DFT results

formula, space group, system, functional, remark, result
Rh₅V₄, -, "(100)-oriented film, ~8 Å thick ({110} of the parent cubic lattice)", HSE12, -, calculated band gap 0.0 eV
(110)-oriented tetragonal CuScZr₄ surface, "P4/mmm, tetragonal", 6.7 Å thick film, hybrid DFT (HSE06), -, calculated band gap 0.0 eV
galena (PbS), Fm-3m, "Sn substituting for Pb, 12.5% Sn", hybrid DFT (HSE06), doubtful, change in volume per atom -0.917 %
monoclinic Au₂Pt₇Sr₃, "C2/m, monoclinic", "Au-site Cd, 1 out of 6", DFT (r2SCAN), -, density of states within about 0.4 eV of the Fermi level 0.487 states/eV per atom